Simulation summary

Formula	System	Theory	Remark	Separation of the closest pair of Mo atoms [Å]	Minimum Mo–Ru pair distance r_min [Å]	Separation of the closest pair of Ru atoms [Å]
Ru65Mo35 (amorphous)	quenched from the melt	GGA-PBEsol	a learned potential made the glass	2.45	2.36	2.38